Computed values

amorphous indium-gallium oxide (1:5 In:Ga), random O atom, free of defects by LAK with a full core hole on r2SCAN geometries (remark: such values missed their lab check; a learned potential made the glass) => centroid of the O K-edge X-ray absorption spectrum between 528 and 548 eV, broadened by 1 eV, aligned to the experimental peak of ZnO and averaged over 64 sites 538.82 eV, lowest O K-edge XAS centroid among 64 sites (528–548 eV window, 1 eV broadening, aligned to the experimental peak of ZnO) 538.21 eV, highest O K-edge XAS centroid among 64 sites (528–548 eV window, 1 eV broadening, aligned to the experimental peak of ZnO) 539.71 eV, 1σ spread of the O K-edge absorption centroid over 64 sites 0.28 eV, center of gravity of the O K-edge absorption from 528 to 548 eV (mean of the 37 sites coordinated to 3 Ga, 1 eV broadening, energy scale calibrated to the measured ZnO peak) 538.93 eV, center of gravity of the O K-edge absorption between 528 and 548 eV, averaged over the 21 sites with 1 In and 2 Ga nearest neighbors (1 eV broadening, calibrated against the experimental ZnO peak) 538.65 eV